non-crystalline InGaZnO4, O atom (bonded to 1 In and 2 Ga; 2.57 Å from the defect) at an O vacancy (charge 0; the missing O was bonded to 3 In and 1 Ga; nearest metals In at 1.8 Å, In at 2.0 Å, In at 2.2 Å, Ga at 2.4 Å and Ga at 3.3 Å)
functional: LAK on r²SCAN geometries
remark: such values missed their lab check; a learned potential made the glass
quadrupole coupling C_Q of ¹⁷O: 6.17 MHz